Computed values

With r2SCAN, we obtain for C migration by the interstitial mechanism in TiSi (Pnma) (remark: not checked against measurements; reaching this path from the most stable site may cost more) a classical migration barrier in the [010] direction (no zero-point correction) of 1.50 eV and a [010] migration barrier ΔE_mig including zero-point vibrational energy (ZPVE) of 1.48 eV.